Computed values

Compound  Symmetry  System  Functional  Calculated energy band gap [eV]
C3NNb2V2  #166  -  r2SCAN  0.00
CoPd2PtTe6  R-3  at 2 GPa  r2SCAN+rVV10  0.00
ordered In0.25Ga0.75P0.25As0.5Sb0.25  #1  -  MVS  1.44
C10H8As3O6V  C2  -  HSE06+D3(BJ)  2.55